Computed values

Task: estimate the r2SCAN-L result for In substituting for Nb in rhombohedral KNbO3 (R3m) (1 in 7).
Answer: largest atomic spin magnetic moment 0.126 Bohr magnetons

Q: What does BLYP give for a (100)-oriented Ag1 Ba1 Si1 surface (Immm) (6.7 Å thick)?
A: The work function Φ is 2.44 eV.